Simulation summary

KTlI2 (R-3m), Cd substituting for Tl, 1 in 7 by SevenNet-l3i5 (machine-learned potential) → substitutional energy 1.0 eV
YMn2GeSi, (100) film, about 8 Å thick, with Cr for the outermost Mn by DFT-PBEsol → E_vac − E_F 4.3 eV
ZrTe, Br substituting for Te in a sheet, 1 in 18 by DFT-r2SCAN (remark: doubtful) → E_vac − E_F 3.6 eV
Hf2WIrO8 (Cmm2) by DFT-PBEsol → DOS within ~0.4 eV of E_F 0.176 states/eV per atom
CsFeMo2O8 (P-3) by DFT-PBEsol (remark: not the ground state) → max. atomic spin moment m_s 3.885 μB
Mo2C (P-31m, #162), Ge substituting for C (site 2 of 2), 1 in 9 by DFT-PBEsol → DOS within ~0.4 eV of E_F 0.654 states/eV per atom
Cs2NaLaBr2Cl4 (I4/mmm, #139) by DFT-PBEsol → theoretical density 3.537 g/cc, mean nearest-neighbour distance 2.976 Å, lattice parameter a 7.706 Å, lattice parameter c 11.53 Å, average nearest-neighbor distance around Cl (CN = 2) 2.724 Å, average nearest-neighbor distance around Br (CN = 2) 2.883 Å
Cs2NiBrCl5 (I4mm, #107) by PET-OMat-S (machine-learned potential) → C44 3.64 GPa, polycrystalline Poisson's ratio ν (Hill average) 0.335
Y8As4P3S (R-3m, #166), C substituting for P, 1 in 6 by MACE-MPA-0 (machine-learned potential) → substitutional energy 3.4 eV
Ba2Cu4SnSb3 (P-4m2), neutral Sb vacancy (5-fold site), 30-atom cell, from the pure elements by DFT-r2SCAN → formation enthalpy 2.9 eV
HfIn2 (Cmmm) by rMS-RPBEl → DOS within ~0.2 eV of E_F 0.363 states/eV per atom
Y3IrAl3SnGe (P3, #143), neutral interstitial C atom, 27-atom cell by rev-vdW-DF2 → DOS within ~0.4 eV of E_F 0.348 states/eV per atom
Cs2GeBr6(111) surface (Fm-3m, #225), 12.3 Å film by HISS+SOC → electron affinity (EA) 4.5 eV
Sc6AlGaO (F-43m, #216) by DFT-PBEsol → longitudinal sound speed in the polycrystalline material 6.322 km s⁻¹, transverse elastic wave velocity in the polycrystal 3.652 km s⁻¹, Debye temperature from elastic constants 457.9 K
Nb5Mo (C2/m, #12) by WC → DOS within ~0.4 eV of E_F 1.182 states/eV per atom
Ti2FeRh2CuAl2 (P-4m2) by DFT-PBEsol → DOS within ~0.4 eV of E_F 0.589 states/eV per atom